Q: What does HSE06-D3(BJ)//r²SCAN+rVV10 give for the reaction Zn(acac)* + F* → Zn vacancy + ZnF(acac)(g) at a top Zn atom (originally bonded to 4 F and 1 O) on fluorinated wurtzite ZnO(10-10), with 11.9 F per nm² (1.34 nm² cell) (remark: not checked against measurements; the surface is metastable, as it has a lower form)?
A: The desorption energy of the etch product is 2.66 eV.

Q: What does r²SCAN+rVV10 give for the reaction Ga(NMe2)3* → Ga vacancy + Ga(NMe2)3(g) at a top Ga atom (originally bonded to 5 F) on fivefold-coordinated site on GaF₃(011̄2) (surface unit cell of 2.01 nm²) (remark: not checked against measurements; a state may be metastable)?
A: The desorption energy of the etch product is 5.11 eV.

Q: What does RPBE//r²SCAN+rVV10 give for the reaction InCl3(DME)* + 3 H* (on O) → In vacancy holding 3 H + InCl3(DME)(g) (DME = 1,2-dimethoxyethane) at a top In atom (originally bonded to 5 O) on bare bixbyite In₂O₃(111) surface (surface unit cell of 1.78 nm²) (remark: not checked against measurements; a state may be metastable; the last uptake includes an O atom's return to its site)?
A: The desorption energy of the etch product is 0.72 eV.

Task: estimate the rev-vdW-DF2//r²SCAN+rVV10 result for the reaction Hf(CH3)* + 3 F* → Hf vacancy + HfF3(CH3)(g) at a top Hf atom (originally bonded to 5 F and 1 O) on amorphous-phase HfO₂, θ(F) = 6.7 nm⁻² (surface unit cell of 1.19 nm²) (remark: not checked against measurements; one patch of a glass that a learned potential made; the surface is metastable, as it has a lower form).
Answer: desorption energy of the etch product 3.34 eV

Q: What does ωB97M-V//r²SCAN+rVV10 give for the reaction La(HCOO)2* + F* → La vacancy + LaF(HCOO)2(g) at a top La atom (originally bonded to 9 F) on (0001) LaF₃ (surface unit cell of 1.33 nm²) (remark: not checked against measurements)?
A: The desorption energy of the etch product is 6.46 eV.

Q: What does r²SCAN+rVV10 give for the reaction MgBr* + Cl* → Mg vacancy + MgClBr(g) at a top Mg atom (originally bonded to 5 Cl) on (101̄4) MgCl₂ (surface unit cell of 1.56 nm²) (remark: not checked against measurements)?
A: The desorption energy of the etch product is 3.31 eV.

Task: estimate the ωB97M-V//r²SCAN+rVV10 result for the reaction ZrH3* + F* → Zr vacancy + ZrH3F(g) at a top Zr atom (originally bonded to already come out onto the surface, 6.4 Å from its site, and has 6 F) on fluorinated (1̄11) surface of monoclinic ZrO₂ with 18.0 F atoms per nm² (with surface reconstruction, 1.33 nm² surface cell) (remark: not checked against measurements; includes a rearrangement of the surface; the surface has many rebuilt forms, and lower ones may exist; the surface is metastable, as it has a lower form).
Answer: desorption energy of the etch product 3.62 eV

Task: estimate the HSE06-D3(BJ)//r²SCAN+rVV10 result for the reaction AlBr3* → Al vacancy + AlBr3(g) at a top Al atom (originally bonded to 4 F and 2 O) on amorphous AlOF model (with surface reconstruction, 1.39 nm² surface cell) (remark: not checked against measurements; a state may be metastable; one site of one small amorphous model).
Answer: desorption energy of the etch product 4.59 eV

Task: estimate the RPBE//r²SCAN+rVV10 result for the reaction Al(C2H5)2* + F* → Al vacancy + AlF(C2H5)2(g) at a top Al atom (originally bonded to 2 O and 2 F) on amorphous-phase Al₂O₃, θ(F) = 7.2 nm⁻² (surface unit cell of 1.11 nm²) (remark: not checked against measurements; a state may be metastable; one patch of a glass that a learned potential made; the surface is metastable, as it has a lower form).
Answer: desorption energy of the etch product 1.18 eV

Task: estimate the HSE06-D3(BJ)//r²SCAN+rVV10 result for the reaction HfBr3* + F* → Hf vacancy + HfFBr3(g) at a top Hf atom (originally bonded to 6 F) on amorphous HfF₄ model (surface unit cell of 1.39 nm²) (remark: not checked against measurements; a state may be metastable; one site of one small amorphous model).
Answer: desorption energy of the etch product 2.56 eV

Q: What does RPBE//r²SCAN+rVV10 give for the reaction Li(hfac)* → Li vacancy + Li(hfac)(g) at a top Li atom (originally bonded to 5 F) on (100) LiF (surface unit cell of 1.18 nm²) (remark: not checked against measurements)?
A: The desorption energy of the etch product is 1.11 eV.

Task: estimate the r²SCAN+rVV10 result for the reaction Mn(CO)2* + 2 Cl* → Mn vacancy + MnCl2(CO)2(g) at a top Mn atom (originally bonded to 5 Cl) on (101̄4) MnCl₂ (surface unit cell of 1.58 nm²) (remark: not checked against measurements; a state may be metastable; another spin state is close in energy).
Answer: desorption energy of the etch product 2.12 eV

Q: What does r²SCAN+rVV10 give for the reaction YCl3(PMe3)* + 3 H* (on O) → Y vacancy holding 3 H + YCl3(PMe3)(g) at a top Y atom (originally bonded to 5 O) on bare bixbyite Y₂O₃(111) surface (surface unit cell of 1.94 nm²) (remark: not checked against measurements; a state may be metastable)?
A: The desorption energy of the etch product is 6.64 eV.

Q: What does ωB97M-V//r²SCAN+rVV10 give for the reaction Al(NH3)* + 3 F* → Al vacancy + AlF3(NH3)(g) at a top Al atom (originally bonded to 5 F) on (112̄0)-oriented α-AlF₃ (surface unit cell of 1.39 nm²) (remark: not checked against measurements)?
A: The desorption energy of the etch product is 4.42 eV.

Task: estimate the r²SCAN+rVV10 result for the reaction Zr* + 4 F* → Zr vacancy + ZrF4(g) at a top Zr atom (originally bonded to 6 F) on amorphous ZrF₄ model (surface unit cell of 1.39 nm²) (remark: not checked against measurements; one site of one small amorphous model).
Answer: desorption energy of the etch product 2.97 eV

Task: estimate the RPBE//r²SCAN+rVV10 result for the reaction Co(TMEDA)* + 2 Cl* → Co vacancy + CoCl2(TMEDA)(g) (TMEDA = tetramethylethylenediamine) at a top Co atom (originally bonded to 5 Cl) on (101̄4) CoCl₂ (surface unit cell of 1.49 nm²) (remark: not checked against measurements).
Answer: desorption energy of the etch product -0.64 eV

Q: What does RPBE//r²SCAN+rVV10 give for the reaction Mo(HCOO)3* → Mo(HCOO)3(g) at the added Mo atom (originally bonded to 4 Mo) on Mo(110) + adatom (surface unit cell of 1.75 nm²) (remark: not checked against measurements; a state may be metastable)?
A: The desorption energy of the etch product is 3.64 eV.

Q: What does r²SCAN+rVV10 give for the reaction GaCl3(py)2* + 3 H* (on O) → Ga vacancy holding 3 H + GaCl3(py)2(g) (py = pyridine) at a top Ga atom (originally bonded to 3 O) on clean (010) facet of β-Ga₂O₃ (surface unit cell of 1.37 nm²) (remark: not checked against measurements; a state may be metastable; crowded by its periodic images; the surface is metastable, as it has a lower form)?
A: The desorption energy of the etch product is 3.12 eV.

Q: What does r²SCAN+rVV10 give for the reaction SnH* + 3 F* → Sn vacancy + SnHF3(g) at a top Sn atom (originally bonded to 6 F) on (001) SnF₄ (surface unit cell of 1.65 nm²) (remark: not checked against measurements; a state may be metastable)?
A: The desorption energy of the etch product is 4.50 eV.

Q: What does RPBE//r²SCAN+rVV10 give for the reaction Hf(NH3)2* + 4 F* → Hf vacancy + HfF4(NH3)2(g) at a top Hf atom (originally bonded to 6 F) on (100) HfF₄ (surface unit cell of 1.52 nm²) (remark: not checked against measurements)?
A: The desorption energy of the etch product is 0.81 eV.

Task: estimate the r²SCAN+rVV10 result for the reaction Sc(CO)* + 3 F* → Sc vacancy + ScF3(CO)(g) at a top Sc atom (originally bonded to 5 F) on fivefold-coordinated site on ScF₃(100) (surface unit cell of 1.62 nm²) (remark: not checked against measurements; the vacancy's form may be peculiar to r2SCAN+rVV10).
Answer: desorption energy of the etch product 5.48 eV

Task: estimate the r²SCAN+rVV10 result for the reaction Cu(CNCH3)* + Cl* → Cu vacancy + CuCl(CNCH3)(g) at a top Cu atom (originally bonded to 3 Cl) on CuCl(110) (1.60 nm² cell) (remark: not checked against measurements; the whole slab distorted, so it may not be the real surface).
Answer: desorption energy of the etch product 1.99 eV

Task: estimate the r²SCAN+rVV10 result for the reaction Sn(CH3)2* + 2 F* → Sn vacancy + SnF2(CH3)2(g) at a top Sn atom (originally bonded to 5 O and 1 F) on fluorinated rutile SnO2(110), with 9.3 F per nm² (1.29 nm² cell) (remark: not checked against measurements; a state may be metastable; sensitive to the slab's thickness).
Answer: desorption energy of the etch product 2.93 eV

Task: estimate the r²SCAN+rVV10 result for the reaction Ni(PEt3)2* + 2 Cl* → Ni vacancy + NiCl2(PEt3)2(g) at a top Ni atom (originally bonded to 5 Cl) on (101̄4) NiCl₂ (surface unit cell of 1.44 nm²) (remark: not checked against measurements; another spin state is close in energy).
Answer: desorption energy of the etch product 1.95 eV